First-principles data

We ran r2SCAN with HSE06 band edges on a Nb5Si3/Si(100) Schottky junction, with Y segregated at the interface (remark: this method failed its lab check) and found that its Schottky barrier Φ_n is 0.27 eV and its Schottky barrier Φ_p is 0.85 eV.
When a PdTe2/ZnO(0001) Schottky junction is calculated with r2SCAN with HSE06 band edges (remark: this method failed its lab check), the Schottky barrier Φ_n is -0.44 eV and the Schottky barrier Φ_p is 2.94 eV.
We ran r2SCAN with HSE06 band edges on Sr5Ge3 on β-Ga2O3(100) (remark: this method failed its lab check) and found that its Schottky barrier Φ_n is -0.07 eV and its Schottky barrier Φ_p is 4.25 eV.
We ran r2SCAN with HSE06 band edges on a TiFe/GaN(000-1) Schottky junction (remark: this method failed its lab check) and found that its Schottky barrier Φ_n is 0.69 eV and its Schottky barrier Φ_p is 2.46 eV.
When VSb2 on SiGe(110) is calculated with r2SCAN with HSE06 band edges (remark: this method failed its lab check), the Schottky barrier Φ_n is 0.65 eV and the Schottky barrier Φ_p is 0.38 eV.
When a Ca2N/Ge(100) Schottky junction is calculated with r2SCAN with HSE06 band edges (remark: this method failed its lab check), the Schottky barrier Φ_n is 0.25 eV and the Schottky barrier Φ_p is 0.41 eV.
When a Bi(01-12) contact to single-layer WS2 is calculated with r2SCAN+rVV10 with HSE06 band edges (remark: this method failed a lab check: a barrier's change between two contacts, against spectra), the Schottky barrier Φ_n is 0.533 eV and the Schottky barrier Φ_p is 1.533 eV.
We ran r2SCAN+rVV10 with HSE06 band edges on I4/mmm TiAl3(112) on Pnma GdAlO3(001) (remark: this method failed a lab check: a barrier's change between two metals on one substrate; 4f levels left out) and found that its Schottky barrier Φ_n is 2.43 eV and its Schottky barrier Φ_p is 4.40 eV.
We ran r2SCAN+rVV10 with HSE06 band edges on Ccce AuSn4(010) on F-43m ErAuSn(100) (remark: this method failed a lab check: a barrier's change between two metals on one substrate; 4f levels left out) and found that its Schottky barrier Φ_n is -0.02 eV and its Schottky barrier Φ_p is 0.05 eV.
When a C49-TiSi2/Si(111) Schottky junction, with Y segregated at the interface is calculated with r2SCAN with HSE06 band edges (remark: this method failed its lab check), the Schottky barrier Φ_n is 0.32 eV and the Schottky barrier Φ_p is 0.79 eV.
We ran r2SCAN+rVV10 with HSE06 band edges on WN(10-10)/GeF2(011) (remark: this method failed a lab check: a barrier's change between two metals on one substrate) and found that its Schottky barrier Φ_n is 3.18 eV and its Schottky barrier Φ_p is 1.96 eV.
We ran r2SCAN+rVV10 with HSE06 band edges on Pd7Se2(001)/MoSe2(0001) (remark: this method failed a lab check: a barrier's change between two metals on one substrate) and found that its Schottky barrier Φ_n is 0.69 eV and its Schottky barrier Φ_p is 0.71 eV.
We ran r2SCAN+rVV10 with HSE06 band edges on Bi(0001)/Sb2S3(100) (remark: this method failed a lab check: a barrier's change between two metals on one substrate) and found that its Schottky barrier Φ_n is 0.25 eV and its Schottky barrier Φ_p is 1.54 eV.
We ran r2SCAN+rVV10 with HSE06 band edges on Im-3m Nb(111) on P-1 Fe3Al2Si3(001) (remark: this method failed a lab check: a barrier's change between two metals on one substrate) and found that its Schottky barrier Φ_n is 0.83 eV and its Schottky barrier Φ_p is 0.17 eV.
When NiSb2(110)/ZnAl2O4(110) is calculated with r2SCAN+rVV10 with HSE06 band edges (remark: this method failed a lab check: a barrier's change between two metals on one substrate), the Schottky barrier Φ_n is 2.40 eV and the Schottky barrier Φ_p is 3.64 eV.
When FeNi3(100)/Zn3P2(001) is calculated with r2SCAN+rVV10 with HSE06 band edges (remark: this method failed a lab check: a barrier's change between two metals on one substrate), the Schottky barrier Φ_n is 1.05 eV and the Schottky barrier Φ_p is 0.12 eV.
We ran r2SCAN+rVV10 with HSE06 band edges on MgB2(10-11)/TiO2(100) [P4_2/mnm] (remark: this method failed a lab check: a barrier's change between two metals on one substrate) and found that its Schottky barrier Φ_n is 0.45 eV and its Schottky barrier Φ_p is 2.92 eV.
When In(101)/BaNiO3(10-10) is calculated with r2SCAN+rVV10 with HSE06 band edges (remark: this method failed a lab check: a barrier's change between two metals on one substrate), the Schottky barrier Φ_n is 0.55 eV and the Schottky barrier Φ_p is 2.65 eV.
We ran r2SCAN+rVV10 with HSE06 band edges on PtTe2(0001)/Dy2O3(110) (remark: this method failed a lab check: a barrier's change between two metals on one substrate; 4f levels left out) and found that its Schottky barrier Φ_n is 3.32 eV and its Schottky barrier Φ_p is 2.17 eV.
When a V/ZnTe(001) Schottky junction is calculated with r2SCAN with HSE06 band edges (remark: this method failed a lab check: a barrier's change between two contacts on one III–V crystal; this method failed a lab check: a barrier's change between two nitrides or other such compounds on Si or Ge), the Schottky barrier Φ_n is 1.31 eV and the Schottky barrier Φ_p is 0.65 eV.
We ran r2SCAN with HSE06 band edges on a Pd2Ga/AlGaN2(0001) Schottky junction (remark: this method failed its lab check) and found that its Schottky barrier Φ_n is 1.90 eV and its Schottky barrier Φ_p is 2.28 eV.
When TaSi2(10-10)/MgSe2(100) is calculated with r2SCAN+rVV10 with HSE06 band edges (remark: this method failed a lab check: a barrier's change between two metals on one substrate), the Schottky barrier Φ_n is 0.82 eV and the Schottky barrier Φ_p is 1.85 eV.
We ran r2SCAN with hybrid band edges on amorphous La0.8Sc0.2O1.5/4H-SiC (remark: a learned potential made the glass; this method failed a lab check: barrier for electrons) and found that its conduction band offset (CBO, La0.8Sc0.2O1.5 relative to 4H-SiC) is 0.278 eV.
We ran r2SCAN+rVV10 with HSE06 band edges on NbRu(101)/AgAlO2(10-10) (remark: this method failed a lab check: a barrier's change between two metals on one substrate) and found that its Schottky barrier Φ_n is 1.02 eV and its Schottky barrier Φ_p is 1.86 eV.